{"formula": "Si4H", "case": "sheet, with F for the outermost H", "xc": "HSE06@PBE", "valence band maximum below the vacuum level [eV]": 6.91}